Computed values

We ran PBEsol on CuGa3 (space group P42/mnm) and found that its energy of formation is 0.06 eV/atom.
When NiPdCo₄ (space group P-6m2) is calculated with PBEsol, the energy of formation is 0.06 eV/atom.
We ran r²SCAN-L on Ca3LaTe4 (space group Cmmm) (remark: doubtful: it includes the strain energy of another functional's geometry) and found that its energy of formation is -1.79 eV/atom.
When PdPt₃Fe₄ (space group C2/m) is calculated with r²SCAN, the energy of formation is -0.29 eV/atom.
We ran r²SCAN on Cd₇MgS₄Se₄ (space group P3m1) and found that its energy of formation is -0.87 eV/atom.
When CrW₂HfN₂ (space group P4mm) is calculated with r²SCAN, the energy of formation is -0.67 eV/atom.
We ran r²SCAN+D4 on C₁₀H₄Bi₂S₂ (space group P2₁/c) and found that its energy of formation is 0.36 eV/atom.
We ran HSE06 on Hg₂GeS₄ (space group I-42m) and found that its energy of formation is -0.29 eV/atom.
When MoHf₂Cd (space group P4/mmm) is calculated with r²SCAN, the energy of formation is -0.13 eV/atom.
When CaSrNI (space group R3m) is calculated with PET-OMat-S (machine-learned potential), the energy of formation is -1.20 eV/atom.
When Ta3Nb2Al6 (space group Cmmm) is calculated with r²SCAN, the energy of formation is -0.25 eV/atom.
We ran r²SCAN+rVV10 on NbTi₃Se₃Te₅ (space group P3m1) and found that its energy of formation is -0.84 eV/atom.
When CuIF6 (space group P3m1) is calculated with PBEsol, the energy of formation is -1.41 eV/atom.
When Ca2HfS4 (space group Pbam) is calculated with PET-OMAD-S (machine-learned potential), the energy of formation is -1.95 eV/atom.
As measured, AlFe (B2, Pm-3m) has a formation enthalpy of -50 kJ/mol. When AlFe (space group Pnma) is calculated with PBEsol, the energy of formation is -0.26 eV/atom.
When Au₂Nb (space group Immm) is calculated with RPA@r²SCAN (remark: doubtful: it includes the strain energy of another functional's geometry), the energy of formation is -0.12 eV/atom.
When RhAsS (space group Pmn2₁) is calculated with r²SCAN, the energy of formation is -0.72 eV/atom.
We ran r²SCAN+rVV10 on In5BAs6 (space group Pm) (remark: doubtful: it includes the strain energy of another functional's geometry) and found that its energy of formation is -0.16 eV/atom.
We ran HSE06 on HfCs₂Cl₄Br₂ (space group C2/m) and found that its energy of formation is -2.06 eV/atom.
We ran PBEsol on RhRb₃H₆ (space group Fm-3m) and found that its energy of formation is -0.35 eV/atom.
When Sn₂Ag₃Pd₄ (space group C2/m) is calculated with PET-OMat-S (machine-learned potential), the energy of formation is -0.32 eV/atom.
We ran SCAN on Zr₃Hf₂N₅ (space group I4/mmm) (remark: doubtful: it includes the strain energy of another functional's geometry) and found that its energy of formation is -1.98 eV/atom.
When AlZr₂La (space group Cmcm) is calculated with MACE-MPA-0 (machine-learned potential), the energy of formation is -0.18 eV/atom.
We ran vdW-DF-cx on PtWS₃Se (space group Pm) (remark: doubtful: it includes the strain energy of another functional's geometry) and found that its energy of formation is -0.53 eV/atom.
We ran RPA@r²SCAN on Au₄W (space group I4/m) and found that its energy of formation is 0.42 eV/atom.
We ran SCAN on Cu₂MgSrAs₂ (space group P-3m1) (remark: doubtful: it includes the strain energy of another functional's geometry) and found that its energy of formation is -0.67 eV/atom.
We ran HSE06 on InIr₄Ca₂Si₃ (space group P-4m2) and found that its energy of formation is -0.82 eV/atom.
When PbRaCl₆ (space group R-3) is calculated with PET-MAD-S 1.6 (machine-learned potential), the energy of formation is -1.65 eV/atom.
When NbCo (space group R-3m) is calculated with MS-PBEl (remark: doubtful: it includes the strain energy of another functional's geometry), the energy of formation is 0.20 eV/atom.
We ran r²SCAN-L on PdNb (space group P4/mmm) and found that its energy of formation is -0.26 eV/atom.
We ran PET-MAD-S 1.6 (machine-learned potential) on BiSbSe₃ (space group P2₁/m) and found that its energy of formation is -0.33 eV/atom.
We ran PBEsol on ZnZr₃P (space group Cmcm) and found that its energy of formation is -0.71 eV/atom.